Computed values

PBEsol run on Cd2HgSn2Te5 in P1, triclinic finished: density of states within about 0.4 eV of the Fermi energy = 0.285 states/eV per atom, total energy with respect to the C2/m-ordered phase = 0.784 meV/atom
r2SCAN run on thiospinel CuRh2S4 finished: formation energy = -0.6 eV atom⁻¹
TM run on CoRuSc4 in I422, tetragonal, at 4 GPa finished: density of states within about 0.2 eV of the Fermi energy = 0.958 states/eV per atom
PBEsol run on andalusite (Al2O5Si), at 16 GPa finished: calculated VBM–CBM gap = 5.3 eV [lab value: Al2O5Si (andalusite, Pnnm) at ambient pressure: band gap 9.2 eV (300 K, normal-incidence specular reflectance)]